First-principles data

1. SrHfPtAu2 [P2_1/m]: PET-MAD, harmonic, on a structure that the potential relaxed and DFT didn't minimum optical mode frequency at Γ from a machine-learning force field (MLFF, imaginary modes negative) 7 cm⁻¹, ω_max(Γ) (MLIP, no LO-TO splitting) 161 cm⁻¹, minimum phonon frequency over cell-doubling q-points with a machine-learned interatomic potential (negative values denote imaginary frequencies) 3 cm⁻¹, wavenumber of the largest imaginary mode from a machine-learned force field (written as negative, 0 if absent) 0 cm⁻¹, highest phonon frequency from a machine-learned interatomic potential 163 cm⁻¹, ⟨ωph⟩ (ML potential) 94 cm⁻¹